Computed values

Task: estimate the HSE06, with a whole hole result for trigonal Li2CeP2 (P-3m1) (element: P, hole: whole).
Answer: position of the first maximum in the first derivative of the HSE06 P K-edge XAS spectrum 2140.0 eV, HSE06 position of the first P K-edge XANES peak 2143.9 eV, HSE06 absorption cross section at the first P K-edge peak 0.12 Mb and HSE06 P K-edge XANES main peak position 2147.9 eV

Task: estimate the HSE06, with a whole hole result for triplite (Mn2(PO4)F) (element: P, hole: whole).
Answer: position of the first maximum in the first derivative of the HSE06 P K-edge XAS spectrum 2149.1 eV, HSE06 position of the first P K-edge XANES peak 2151.2 eV, HSE06 absorption cross section at the first P K-edge peak 0.646 Mb and HSE06 P K-edge XANES main peak position 2151.2 eV